Within r2SCAN+rVV10, Ta2IrS6 (space group C2/m, monoclinic) is found to have a nearest-neighbour bond length d(Ir–S) of 2.32 Å and a nearest-neighbour bond length d(Ta–S) of 2.47 Å.
CoSb2-type RhP2 was studied in DFT (r2SCAN), where its valence-band separation Ev1 − Ev2 equals 0.00 eV.